Crystal; Space group; System; Theory; Result
Ba2CoAu; R3m; on the lattice of Ba2IrAu; DFT (r2SCAN); "near-Fermi-level density of states (DOS, window half-width ≈ 0.2 eV) 1.507 states/eV per atom; spin polarization near the Fermi level -55.88 %; highest spin moment of any atom 1.837 Bohr magnetons"
Ga₄Cd₃PtSr₂; P4̄m2; -; r2SCAN+SOC; atomic volume 23 Å^3/atom